According to r²SCAN on HSE06 geometries, a N substitutional on O next to a H interstitial in monoclinic zirconium dioxide (charge -1, spin 1/2, on the O site with 3 Zr at a mean 2.09 Å, about C1 symmetry, nucleus: Zr with 6 O at 2.13 to 2.28 Å, 1 N at 2.17 Å and 1 H at 2.41 Å, with the most spin) (remark: hardly checked against measurements for such a metal; this charge is never the stable one; much of the isotropic part may be the PAW potential's error; the isotropic part is numerically unsure by about 3 MHz; the orbital term is left out, and may be large; the isotropic part lacks core polarization; in a test radical the isotropic part was over 25% off the all-electron value) has an isotropic hyperfine parameter a for zirconium-91 of 40.5 MHz.